crystal, symmetry, system, functional, remark, ionization energy [eV]
Zn2PBr, P3m1, "2D form, 1 ML", r2SCAN+D3(BJ), doubtful, 4.3
Tl3AsSe2S, Cm, "(010) surface, 14.4 Å film", HSE06@PBE, -, 5.0
ordered Al0.5Ga0.5As (11-20), P3m1, film thickness 16.0 Å, PBEsol, -, 5.1
Na3Cl2Br (11-20), P-6m2, film thickness 6.0 Å, PBE+D3(BJ), -, 6.2
PbCl2, -, 2D form, PBE, -, 7.2
t-HfO2 (100), -, film thickness 5.3 Å, HSE06@PBE, -, 5.9
CdSnSSe, R3m, "2D form, 1 ML", rVV10, doubtful, 5.6
rhombohedral GeTe (11-20), -, film thickness 22.9 Å, PBEsol, -, 4.6